Simulation summary

With GGA-PBEsol, we obtain for titanium diffusion in the Cu lattice (remark: the same calculation in r2SCAN missed its lab check) a migration barrier of the pair of substitutional Ti and a vacancy on Cu sites of 0.74 eV.